Computed values

DFT (r2SCAN) gives Li32Hf16AsN31 (P3m1, no. 156) a volume of 10 Å³ per atom.
r²SCAN+rVV10, against HSE06's band edges gives a substitutional Ge impurity at the As site in uzonite (As4S5) a defect's deepest level, from the nearer band edge of 1.20 eV, a defect's donor level, below the conduction-band bottom of 1.99 eV, a defect's acceptor level, above the valence-band top of 1.20 eV, a defect's classical barrier to capture of 0.30 eV and a peak energy of the acceptor's emission of 0.79 eV.
DFT (r2SCAN) predicts that BaSr2La9Cu6N12 (C2/m, no. 12) has a shear modulus of 52 GPa and a Young's modulus of 133 GPa.
r²SCAN+rVV10 gives ordered MgTe0.8S0.2 (I-4m2, no. 119) a calculated band gap of 2.8 eV.
DFT (r2SCAN) gives ordered Ba0.5Sr0.5ZrO3 (Pmc21, no. 26) a formation energy of -3.6 eV per atom.
rev-vdW-DF2 predicts that PbS (R-3m) has a density of 7.41 g/cm³ and an energy above competing phases of 45 meV/atom. In the lab, PbS (phase not stated) shows a density of 7500 kg/m³ (cubic).
DFT (r2SCAN) predicts that Y3UGe3 (R3c, no. 161) has a formation energy of -0.8 eV per atom.
DFT (r2SCAN) gives Lu2O2S (P-3m1, no. 164) a formation energy of -3.5 eV per atom.
G0W0 with spin-orbit coupling gives Li3Ga3As4O12 (P21212, no. 18) a calculated band gap of 6.1 eV.
DFT (r2SCAN) predicts that the (10-1) surface of Zr2Se3 (C2/m) has a work function of 4.0 eV.
DFT (r2SCAN) gives Sr2V2AsO3 (P4/nmm, no. 129) a volume of 15 Å³ per atom.
DFT (r2SCAN) gives Ba3CuScZrO7 (P4/nmm, no. 129) a shear modulus of 45 GPa and a Young's modulus of 120 GPa.